* Cd-substituted wurtzite ZnO (8.33% cation-site substitution), (0001) film, 0% epitaxial strain, one Zn44Cd4O48 SQS supercell, single-domain state: r²SCAN+rVV10 (remark: not checked against measurements) stiffness tensor element c11 202 GPa, stiffness tensor element c12 131 GPa, stiffness tensor element c13 117 GPa, stiffness tensor element c33 209 GPa, stiffness tensor element c44 34 GPa
* Tm-doped polar orthorhombic Hf0.5Zr0.5O2 (Pca2₁) with Tm on 6.25% of cation sites and charge-compensating vacancies on 1.56% of O sites, fully relaxed (zero stress), one Hf15Zr15Tm2O63 SQS realization, single ferroelectric domain, Voigt axes 1 ∥ long lattice vector and 3 ∥ P counted from fluorite: r²SCAN+rVV10 (remark: not checked against measurements) stiffness tensor element c11 378 GPa, stiffness tensor element c22 388 GPa, stiffness tensor element c33 382 GPa, stiffness tensor element c23 128 GPa, stiffness tensor element c13 117 GPa, stiffness tensor element c12 152 GPa